Compound; Symmetry; Case; Functional; Remark; Result
trigonal InB2P2As; P3m1, #156; (11-20) surface, 5.2 Å thick film; DFT (r2SCAN); -; "⟨dNN⟩ 2.015 Å; extent of the slab's atomic coordinates along the surface normal 4.704 Å; shortest interatomic distance 1.738 Å"
tetragonal WPd3Cu2 intermetallic; P4/mmm, #123; substitutional Co on the Cu site, 1 of 8 replaced; DFT (r2SCAN); -; "a-axis lattice constant 2.766 Å; c 10.87 Å; avg. dopant–NN distance (12 neighbors) 2.671 Å; relative change in mean atomic volume 0.151 %"
LaCu3P2; C2/m; (100) surface, 19.8 Å film; HISS; -; WF 3.50 eV
TiSnS3Se; Imm2; -; DFT (PBEsol); -; E_form -0.80 eV/atom
tetragonal ZnCu2CaBa2O6; P4/mmm, #123; (101) surface, 3.7 Å thick film; DFT (PBEsol); -; DOS within ~0.2 eV of EF 0.504 states/eV per atom
orthorhombic Au2CuSn3 intermetallic; Cmcm, #63; substitutional Pt on the Au site, 12.5% Pt substitution; MS-B86bl; -; DOS within ~0.4 eV of EF 0.363 states/eV per atom
Al2BAs3; Imm2; P substituting for As (next to 2 Al and 2 B), 1 in 27; hybrid DFT (HSE06); -; "calculated widest DOS gap near the Fermi level EF 1.584 eV; calculated energy separation between the highest filled and lowest empty states 1.584 eV"
tetragonal CoRb5TeO2; P4/mmm, #123; neutral Rb vacancy defect (13-fold site), 36-site supercell, all Δμ = 0 relative to the elemental phases; DFT-LDA; doubtful: it includes the strain energy of another functional's geometry; formation energy 1.37 eV
tetragonal PtCu3 intermetallic; I4/mmm, #139; (100) surface, 7.4 Å thick film; MVS; doubtful; WF 4.71 eV
CaAu2In; Fm-3m; neutral Au-on-In antisite, 32-atom cell, from the pure elements; hybrid DFT (HSE06); doubtful: it includes the strain energy of another functional's geometry; formation energy 0.41 eV
Zr5Si3; P-31m; Al substituting for Si, 1 in 18; MS-B86bl; doubtful: it includes the strain energy of another functional's geometry; substitution energy E_sub 1.23 eV
Sr2MgZn; -; (110) film, about 8 Å thick; DFT (PBEsol); doubtful; DOS within ~0.2 eV of EF 1.150 states/eV per atom
tetragonal Pd4Bi3 intermetallic; I4/mmm, #139; -; DFT (r2SCAN); -; average volume per atom 20.1 Å³ per atom
hexagonal Hf3Rh2In3 intermetallic; P-62m, #189; substitutional Pt on the Rh site, 1 of 6 replaced; DFT (PBEsol); doubtful; DOS within ~0.4 eV of EF 0.479 states/eV per atom
FeGeO3 clinopyroxene; C2/c; (110) surface, 13.0 Å film; vdW-DF; -; E_vac − E_CBM 4.66 eV
monoclinic YAu3Ga2 intermetallic; C2/m, #12; (100) surface, 22.9 Å thick film; DFT (r2SCAN); -; WF 4.50 eV
rhombohedral Sc4Pt3Ag intermetallic; R-3m, #166; substitutional Ti on the Sc site (8-fold site), 1 of 16 replaced; DFT (r2SCAN); -; "a-axis lattice constant 4.674 Å; c 22.93 Å; avg. dopant–NN distance (8 neighbors) 2.739 Å; relative change in mean atomic volume -0.366 %"
tetragonal Zn7Al intermetallic; I4/mmm, #139; -; PET-MAD-S 1.6 (machine-learned potential); -; E_form 0.02 eV/atom
Ru2IrSi3; P4/mmm; (110) surface, 10.4 Å film; DFT (r2SCAN); -; DOS within ~0.2 eV of EF 0.277 states/eV per atom
ScIr2NiB; P4/mmm; neutral Ni-on-Ir antisite, 30-atom cell, from the pure elements; DFT (PBEsol); -; formation energy 0.36 eV
In2PSb; I-42d; (110) surface, 4.4 Å film; DFT (PBEsol); -; ionisation energy 5.09 eV
monoclinic Sr3Cu9Al2 intermetallic; C2/m, #12; substitutional Fe on the Cu site (4-fold site), 1 of 18 replaced; DFT (r2SCAN); -; substitution energy E_sub 0.66 eV
AuIn2SnBi; P3m1; -; TM; doubtful: it includes the strain energy of another functional's geometry; E_form -0.01 eV/atom
SrPt4B; P6/mmm; neutral Pt vacancy (13-fold site), 36-atom cell, from the pure elements; PET-MAD-S 1.6 (machine-learned potential); -; formation energy 1.72 eV
orthorhombic In2SnGeP4; Fmm2, #42; neutral P vacancy defect (site 1 of 2), 32-site supercell, all Δμ = 0 relative to the elemental phases; DFT (r2SCAN); doubtful; formation energy 0.39 eV
MgNiO3; R-3; (0001) surface, 13.5 Å film; HISS; -; calculated smallest direct gap 3.415 eV
V4Pt5Au; P4/mmm; (101) surface, 10.7 Å film; DFT (r2SCAN); doubtful; γ_surf 2.22 J/m²
tetragonal cesium sodium tantalum sulfide (CsNa2TaS4); I-42m, #121; substitutional Cd on the Na site, 1 of 8 replaced; DFT (r2SCAN); -; "a-axis lattice constant 7.247 Å; c 8.982 Å; avg. dopant–NN distance (4 neighbors) 2.722 Å; relative change in mean atomic volume -0.493 %"
orthorhombic LiLaSn2 intermetallic; Cmcm, #63; (100) surface, 11.3 Å thick film; r²SCAN+SOC; -; WF 3.28 eV
monoclinic Sr3Ba3S2Te2Se2; P2/m, #10; -; PBEsol+D3(BJ); -; E_form -2.12 eV/atom
Mg2Cr3GaS8; R-3m; neutral Mg vacancy, 28-atom cell; DFT (r2SCAN); not the ground state; "average outward relaxation of the first-neighbor shell around the defect 0.055 Å; greatest distance moved by any host atom 0.088 Å"
orthorhombic potassium lanthanum titanium oxide (KLaTi2O6); Imm2, #44; substitutional Ba on the La site, 1 of 4 replaced; DFT (r2SCAN); -; "a-axis lattice constant 5.555 Å; b-axis length 7.816 Å; c 5.574 Å; avg. dopant–NN distance (12 neighbors) 2.865 Å; relative change in mean atomic volume 1.662 %"